1. Cr2TiSe4 [Cm]: r2SCAN chromium 3d occupation number per atom 4.8, barycentre of the filled part of the Cr 3d band referenced to the Fermi energy -2.59 eV, titanium 3d occupation number per atom 2.7, barycentre of the filled part of the Ti 3d band referenced to the Fermi energy -2.68 eV, selenium 4p occupation number per atom 4.6, barycentre of the filled part of the Se 4p band referenced to the Fermi energy -3.87 eV
2. Br4 Pd1 Rb1 Tl1 [Pmmm]: r2SCAN+rVV10 principal component of the electric field gradient at the bromine site 35.0 ×10²¹ V/m², EFG asymmetry parameter η at the Br site 0.12, absolute value of eQV_zz/h at the bromine nucleus 261 MHz, highest nuclear quadrupole resonance frequency of bromine 131 MHz
3. Al1 Mn2 Nb1 [Fm-3m]: r2SCAN 400–700 nm absorption cross section per volume of a sphere in water in the small-particle limit 14 μm²/μm³, 700–1350 nm absorption cross section per volume of a sphere in water in the small-particle limit 4.9 μm²/μm³
4. Ba2 Cu1 O8 P2 [C2/m]: r2SCAN me* along b 7.0 m₀, effective mass of electrons at an angle of 3° to the crystallographic a axis 25 m₀
5. La2MgAg3Al4 [P-4m2]: r2SCAN imaginary part of the interband dielectric function at 3 eV 9.2, imaginary part of the interband dielectric function at 5 eV 7.0
6. NpO3F2 [C2/m]: r2SCAN+rVV10 shifted to the HSE06 gap refractive index extrapolated to infinite wavelength 2.04, high-frequency relative permittivity 4.16, RI at 589 nm 2.52, long-wavelength birefringence 0.851, birefringence at a wavelength of 589 nm 1.753, threshold energy for direct absorption of 1 per micrometer 2.18 eV
7. RbAg2BiBr6 [R3]: r2SCAN+rVV10 hole effective mass in the ab plane 1.5 m₀, hole effective mass along c 0.89 m₀
8. Ga1 O6 Sb1 Zn2 [R3]: r2SCAN mean atoms-in-molecules (AIM) basin volume for Zn 9.1 Å³, mean atoms-in-molecules (AIM) basin volume for Ga 7.1 Å³, mean atoms-in-molecules (AIM) basin volume for Sb 8.9 Å³, mean atoms-in-molecules (AIM) basin volume for O 11.7 Å³
9. Na2AgRhBr6 [R3]: r2SCAN+rVV10 principal component of the electric field gradient at the silver site -0.195 ×10²¹ V/m², EFG asymmetry parameter η at the Ag site 0.00, principal component of the electric field gradient at the rhodium site -0.35 ×10²¹ V/m², EFG asymmetry parameter η at the Rh site 0.00
10. RbSr2PuO5 [Immm]: r2SCAN+U magnetic moment per atom 0.00 μ_B/atom
11. Ni1 Pd4 [I4/mmm]: r2SCAN principal component of the electric field gradient at the nickel site 1.48 ×10²¹ V/m², EFG asymmetry parameter η at the Ni site 0.00, absolute value of eQV_zz/h at the nickel nucleus 5.81 MHz, highest nuclear quadrupole resonance frequency of nickel 2.90 MHz
12. Sc5MgAu6 [Immm]: r2SCAN compression modulus 107 GPa
13. K2CdI2Br2 [Ama2]: r2SCAN+rVV10 a-axis electron effective mass 0.43 m₀, electron effective mass along [001] 0.46 m₀, me* along b 0.55 m₀
14. Pd3CrO6 [Cmmm]: r2SCAN maximum spin moment within an atomic sphere 2.52 Bohr magnetons
15. Rb3La2CeS6 [C2/m]: r2SCAN+rVV10 volume magnetization μ0M 0.032 T
16. Ge-fresnoite (barium titanium germanate) [P4bm]: r2SCAN ρ 4.80 g/cm³; vs expt.: density 4.89 g/cm³ (fresnoite type, powder, X-ray)
17. Al1 Ca1 Pd1 Si2 [I-4m2]: r2SCAN palladium 4d occupation number per atom 9.3, barycentre of the filled part of the Pd 4d band referenced to the Fermi energy -4.09 eV, aluminum 3p occupation number per atom 2.3, barycentre of the filled part of the Al 3p band referenced to the Fermi energy -4.74 eV, silicon 3p occupation number per atom 3.3, barycentre of the filled part of the Si 3p band referenced to the Fermi energy -3.73 eV
18. As2 Pd8 Se1 [C2/m]: r2SCAN average Bader charge of Pd -0.03 e, average Bader charge of As 0.20 e, average Bader charge of Se -0.19 e
19. Ge1 In2 Sr8 [C2/m]: r2SCAN dNN(Sr–Ge) 3.29 angstrom, dNN(Sr–In) 3.38 angstrom
20. Ca2 Eu1 O8 V2 [R-3m], 151Eu Mössbauer effect: r2SCAN δ(Eu) relative to EuF3 -11.8 mm/s, Eu quadrupole coupling constant -34.71 mm/s, principal component of the electric field gradient at the europium site -27.6 ×10²¹ V/m², EFG asymmetry parameter η at the Eu site 0.00
21. Cu5 S2 Te2 [C2/m]: r2SCAN position of the reflectivity dip 410 nm, reflectivity at the bottom of the spectral dip 25 %
22. Bi1 O6 Pt1 Sr1 [P312]: r2SCAN bismuth 6s occupation number per atom 1.1, barycentre of the filled part of the Bi 6s band referenced to the Fermi energy -8.99 eV, bismuth 6p occupation number per atom 1.1, barycentre of the filled part of the Bi 6p band referenced to the Fermi energy -4.34 eV, platinum 5d occupation number per atom 7.2, barycentre of the filled part of the Pt 5d band referenced to the Fermi energy -4.44 eV
23. Ag3 Y1 Zn1 [P21/m]: r2SCAN mean atoms-in-molecules (AIM) basin volume for Y 16.7 Å³, mean atoms-in-molecules (AIM) basin volume for Ag 21.1 Å³, mean atoms-in-molecules (AIM) basin volume for Zn 17.0 Å³
24. Pd1 Pt1 Zn1 [Cmcm]: r2SCAN palladium 4d occupation number per atom 9.4, barycentre of the filled part of the Pd 4d band referenced to the Fermi energy -2.78 eV, platinum 5d occupation number per atom 9.2, barycentre of the filled part of the Pt 5d band referenced to the Fermi energy -2.89 eV, zinc 3d occupation number per atom 10, barycentre of the filled part of the Zn 3d band referenced to the Fermi energy -7.18 eV
25. Cd1 H6 N2 S1 [C2/c]: r2SCAN+rVV10 mean atoms-in-molecules (AIM) basin volume for Cd 18.6 Å³, mean atoms-in-molecules (AIM) basin volume for N 15.5 Å³, mean atoms-in-molecules (AIM) basin volume for H 3.3 Å³, mean atoms-in-molecules (AIM) basin volume for S 31.0 Å³
26. Fe6 Rh1 Si1 [P4/mmm]: r2SCAN Fe–Fe nearest-neighbor distance 2.49 angstrom, dNN(Fe–Si) 2.49 angstrom, dNN(Fe–Rh) 2.52 angstrom
27. C18H16Cl2N2O10 [P-1]: r2SCAN+rVV10 carbon 2p occupation number per atom 2.6, occupied C 2p band center relative to the valence band maximum -5.46 eV, hydrogen 1s occupation number per atom 0.7, occupied H 1s band center relative to the valence band maximum -5.84 eV, oxygen 2p occupation number per atom 4.5, occupied O 2p band center relative to the valence band maximum -4.28 eV
28. La4 Rh1 Se3 [Cmmm]: r2SCAN+rVV10 imaginary part of the interband dielectric function at 3 eV 7.1, imaginary part of the interband dielectric function at 5 eV 8.8
29. Ga2 Nb1 [I41/amd]: r2SCAN 400–700 nm absorption cross section per volume of a sphere in water in the small-particle limit 13 μm²/μm³, 700–1350 nm absorption cross section per volume of a sphere in water in the small-particle limit 3.2 μm²/μm³
30. CrPd4PtP [P4/mmm]: r2SCAN chromium 3d occupation number per atom 4.8, barycentre of the filled part of the Cr 3d band referenced to the Fermi energy -1.56 eV, palladium 4d occupation number per atom 9.2, barycentre of the filled part of the Pd 4d band referenced to the Fermi energy -3.32 eV, platinum 5d occupation number per atom 9.1, barycentre of the filled part of the Pt 5d band referenced to the Fermi energy -3.02 eV
31. Au6 Cu1 In2 [P42/mnm]: r2SCAN absolute value of eQV_zz/h at the indium nucleus 48.5 MHz, highest nuclear quadrupole resonance frequency of indium 7.43 MHz
32. Cu4AgSn [F-43m], 119Sn Mössbauer spectrum: r2SCAN tin isomer shift referenced to SnO2 or CaSnO3 1.84 mm/s, tin quadrupole splitting Δ 0.00 mm/s